Calculated properties

| Formula | Symmetry | System | Method | Remark | Surface energy σ [J/m^2] |
|---|---|---|---|---|---|
| TlI3 | Pnma | (010) surface, 12.4 Å film | r2SCAN+SOC | doubtful: it includes the strain energy of another functional's geometry | 0.07 |
| Ru4CoAl5 | P4/mmm | (101) surface, 11.6 Å film | DFT-LDA | doubtful: it includes the strain energy of another functional's geometry | 2.96 |
| tetragonal AlWTaTi(110) surface | P4mm, #99 | film thickness 11.5 Å | optB88-vdW | doubtful: it includes the strain energy of another functional's geometry | 2.37 |
| rhombohedral Cu3Ag(11-20) surface | R-3m, #166 | film thickness 5.3 Å | EAM (force field) | - | 1.19 |